* CdB<sub>2</sub>ZrO<sub>6</sub> (space group R-3): PBEsol theoretical lowest direct bandgap 4.213 eV
* Hf<sub>5</sub>CN<sub>4</sub> (space group I4/m), on the lattice of Ti5CN4: revTPSS total density of states (TDOS) at E<sub>F</sub> 0.191 states/eV per atom
* CdMnO<sub>2</sub> (space group P3m1): PBEsol calculated density 5.685 g/cm³, ⟨d<sub>NN</sub>⟩ 2.079 Å, a 3.494 Å, c-axis length 16.52 Å, average Mn-site bond length (4 nearest neighbors) 2.052 Å
* orthorhombic tridymite (SiO2) (space group C2221), +2% uniaxial strain along [001], other dimensions held: PBE ⟨d<sub>NN</sub>⟩ 1.621 Å, shortest Si–neighbor distance in the first coordination shell 1.618 Å, maximum first-shell Si–neighbour separation r<sub>max</sub> 1.626 Å
* Pb<sub>4</sub>GeSn<sub>3</sub> (space group P2), +1% uniaxial strain along [001]: LDA theoretical band gap E<sub>g</sub> 0.00 eV
* Sr<sub>2</sub>TiRuO<sub>6</sub> (space group P4/mbm): SevenNet-l3i5 (machine-learned potential) atomic volume 12.3 Å³ per atom
* TlGaTeSe (space group P4/mbm): PBE (remark: doubtful: it includes the strain energy of another functional's geometry) total energy with respect to the Ima2-ordered phase -4.674 meV atom⁻¹
* Ru<sub>3</sub>WO<sub>8</sub> (space group R-3), +2.4% biaxial strain in the (0001) plane: LDA DOS within ~0.4 eV of E<sub>F</sub> 0.661 states/eV per atom